First-principles data

fresnoite-type Ba$_{2}$VSi$_{2}$O$_{8}$; r2SCAN; ρ: 4.48 g cm⁻³; decomposition energy ΔE$_{d}$ (compound minus competing phases): -7 meV/atom; E$_{coh}$: 6.28 eV per atom
tetragonal TaNb$_{3}$Se$_{2}$ (P4mm); r2SCAN; ρ: 8.76 g cm⁻³; decomposition energy ΔE$_{d}$ (compound minus competing phases): 0 meV/atom; E$_{coh}$: 6.00 eV per atom; density of states at the Fermi level: 0.65 per eV per atom
tetragonal ZnInAlSe$_{4}$ (I$\bar{4}$); r2SCAN; ρ: 4.77 g cm⁻³; decomposition energy ΔE$_{d}$ (compound minus competing phases): -2 meV/atom; E$_{coh}$: 3.39 eV per atom
Nb2Te (C2/m); r2SCAN; ρ: 8.28 g cm⁻³; decomposition energy ΔE$_{d}$ (compound minus competing phases): 19 meV/atom; E$_{coh}$: 5.37 eV per atom; density of states at the Fermi level: 0.51 per eV per atom
orthorhombic NbRe (Cmmm); r2SCAN; ρ: 14.37 g cm⁻³; decomposition energy ΔE$_{d}$ (compound minus competing phases): 151 meV/atom; E$_{coh}$: 7.10 eV per atom; density of states at the Fermi level: 0.53 per eV per atom [experiment: Nb0.5Re0.5 (alloy, σ, P42/mnm): density = 14.4 g/cm³]
K2MgMoO2(AsO4)2 (P1); r2SCAN; ρ: 3.48 g cm⁻³; decomposition energy ΔE$_{d}$ (compound minus competing phases): 0 meV/atom; E$_{coh}$: 4.71 eV per atom
PbTb2Te4 (P2/m); r²SCAN+rVV10; ρ: 6.91 g cm⁻³; decomposition energy ΔE$_{d}$ (compound minus competing phases): 35 meV/atom
triclinic Ag(SeO$_{3}$)Cl (P$\bar{1}$); r²SCAN+rVV10; ρ: 4.41 g cm⁻³; decomposition energy ΔE$_{d}$ (compound minus competing phases): 80 meV/atom; E$_{coh}$: 3.15 eV per atom
tetragonal ZnInAlTe$_{4}$ (I$\bar{4}$); r2SCAN; ρ: 5.18 g cm⁻³; decomposition energy ΔE$_{d}$ (compound minus competing phases): -1 meV/atom; E$_{coh}$: 2.91 eV per atom
orthorhombic La$_{2}$PuO$_{6}$ (Immm); r2SCAN; ρ: 8.06 g cm⁻³; decomposition energy ΔE$_{d}$ (compound minus competing phases): 55 meV/atom; E$_{coh}$: 6.44 eV per atom
orthorhombic Nb$_{2}$N$_{3}$ (Pnma); revTPSS; ρ: 7.58 g cm⁻³; density of states at the Fermi level: 0.26 per eV per atom
cubic Pu$_{4}$Ru$_{7}$Ge$_{6}$ (Im$\bar{3}$m); r2SCAN; ρ: 12.10 g cm⁻³; decomposition energy ΔE$_{d}$ (compound minus competing phases): -19 meV/atom; E$_{coh}$: 5.30 eV per atom; density of states at the Fermi level: 0.59 per eV per atom
CaCu2O4 (I41/a); r2SCAN; ρ: 5.02 g cm⁻³; decomposition energy ΔE$_{d}$ (compound minus competing phases): -73 meV/atom; E$_{coh}$: 4.51 eV per atom
rocksalt niobium carbide (Fm$\bar{3}$m); r2SCAN; ρ: 7.74 g cm⁻³; decomposition energy ΔE$_{d}$ (compound minus competing phases): 8 meV/atom; E$_{coh}$: 7.65 eV per atom; density of states at the Fermi level: 0.35 per eV per atom [experiment: density = 7.82 g/cm³ (cubic, 298 K), cohesive energy = 8.16 eV per atom (NaCl type)]
orthorhombic V$_{20}$Si$_{4}$C$_{7}$As (Cmm2); r2SCAN; ρ: 6.09 g cm⁻³; decomposition energy ΔE$_{d}$ (compound minus competing phases): 77 meV/atom; E$_{coh}$: 5.81 eV per atom; density of states at the Fermi level: 0.41 per eV per atom
monoclinic Hf$_{5}$ZrN$_{6}$ (C2/m); r2SCAN; ρ: 12.66 g cm⁻³; decomposition energy ΔE$_{d}$ (compound minus competing phases): 41 meV/atom; E$_{coh}$: 7.41 eV per atom; density of states at the Fermi level: 0.29 per eV per atom